Calculated properties

We ran MACE-MPA-0 (machine-learned potential) on TiFeBiPbO6 (Imm2, no. 44) (-1% (100) biaxial strain) and found that its energy relative to the unstrained structure is 1.513 meV per atom and its average in-plane normal stress (+ tensile, − compressive) is -1.705 GPa.